Simulation summary

1. WLuN₃ (space group P2₁/m): DFT-HSE06 calculated E_gap 2.11 eV
2. Ga₂Ag₂LaMg (space group P3̄m1): DFT-PBEsol calculated E_gap 0.00 eV
3. ordered Ba₀.₅Sr₀.₂₅Ca₀.₂₅Te (space group Cmmm): DD-RSH-CAM+SOC calculated E_gap 2.44 eV
4. GaMnGe (space group P4/nmm), sheared by +2.25% between the [110] and [001] axes: optB88-vdW calculated E_gap 0.00 eV
5. Y₂Lu₃Mg (space group P4/mmm): PBEsol+SOC calculated E_gap 0.00 eV
6. RbAsS₂ (space group Cc), under biaxial strain of +2% in the (010) plane: DFT-r2SCAN calculated E_gap 2.24 eV
7. CaZr2Pt3 (space group P4/mmm): DFT-HSE06 calculated E_gap 0.00 eV
8. ordered Al₀.₈In₀.₂P₀.₈Sb₀.₂ (space group I4̄): evGW0@r²SCAN calculated E_gap 2.23 eV
9. IrGd (space group P6₃/mmc): DFT-HSE06 calculated E_gap 0.00 eV
10. HgTl₂SiSe₄ (space group I4̄2m), at p = 2 GPa: DFT-HSE06 calculated E_gap 1.26 eV
11. PbMg₂SiPAs₃ (space group P1): DFT-HSE06 calculated E_gap 1.27 eV
12. Zn₅HgCdTe₇ (space group R3m): CAM-B3LYP calculated E_gap 3.60 eV
13. MgCa₃PNI₂ (space group Pm): DFT-HSE06 calculated E_gap 2.47 eV
14. Cu₂PdNi₅ (space group I4/mmm): DFT-r2SCAN calculated E_gap 0.00 eV
15. WLu₂O₆ (space group I4̄2m): rev-vdW-DF2+U calculated E_gap 3.75 eV
16. AuCuRb₂C₄ (space group Pmmm), at p = 1 GPa: GW (G0W0@HSE06) calculated E_gap 3.57 eV
17. RuIrW₂ (space group Cmmm): BEEF-vdW calculated E_gap 0.00 eV
18. B2 MnRh, with the lattice vectors of RhGa: HSE12s calculated E_gap 0.00 eV
19. ZnScPO (space group R3̄m): DFT-HSE06 calculated E_gap 1.45 eV
20. BiHgKF₆ (space group P6̄): DFT-PBEsol calculated E_gap 3.23 eV
21. RhIrHfSc (space group F4̄3m): DFT-PBEsol calculated E_gap 0.00 eV
22. Ba2Sn3O8 (space group C2/m): HISS calculated E_gap 4.92 eV
23. Ba₂AsTaO₆ (space group Fm3̄m): TASK calculated E_gap 2.94 eV
24. Ca₂PI (space group P3̄m1): DFT-HSE06 calculated E_gap 2.11 eV
25. LiCd2GaS4 (space group I-42m), +3% biaxial strain in the (001) plane, other dimensions held: TASK calculated E_gap 3.38 eV
26. CuNiZrSi₂ (space group I4̄m2): HISS calculated E_gap 0.00 eV
27. ordered GaAs₀.₅Sb₀.₅ (space group Cm), uniaxial strain ∥ [100]: -3%: DFT-HSE06 calculated E_gap 0.81 eV; vs experimental value: unstrained GaAs0.5Sb0.5 (alloy, F-43m): band gap 0.81 eV
28. brownmillerite In₂Sr₂O₅, uniaxial strain ∥ [100]: +1.6%, transverse dimensions constant: DFT (LDA) calculated E_gap 0.87 eV
29. Sc₆TeS₁₂ (space group R3̄): HSE03 calculated E_gap 0.20 eV
30. GaBNP (space group Pmc2₁), uniaxial strain ∥ [100]: -3.6%: GW (G0W0@r²SCAN) calculated E_gap 1.17 eV
31. ordered ScOCl₀.₅Br₀.₅ (space group P4mm): DFT (LDA) calculated E_gap 3.48 eV
32. Al₂ZnZr (space group P4/mmm), with the lattice vectors of ZrAuAl₂: LDA (VWN) calculated E_gap 0.00 eV